{"compound": "Pd2Au3In3", "space_group": "P-62m", "system": "(0001) surface", "method": "r²SCAN+rVV10", "work function [eV]": 4.41}
{"compound": "YCu2Si2", "space_group": "I4/mmm", "system": "(103) surface", "method": "r²SCAN", "work function [eV]": 4.18}